At the RPBE//rev-vdW-DF2 level, Mo((CH3)3CN)2(N(CH3)2)2* → Mo(CH3C(CH2)(CH3)N)((CH3)3CN)(N(CH3)2)2* + H* on Mo(110) at an Al precoverage of 14.3 nm⁻² (surface cell area 1.75 nm²) shows a TS energy vs. gas-phase reactant of 2.42 eV and an E_TS(covered) − E_TS(clean), both relative to the gas phase of 1.91 eV. At the r²SCAN with HSE06 band edges level, a Co-on-Y substitution in rhombohedral yttrium oxide fluoride (remark: a further charge may be stable; this method missed its lab check) shows a highest thermodynamically stable charge state of 1 e.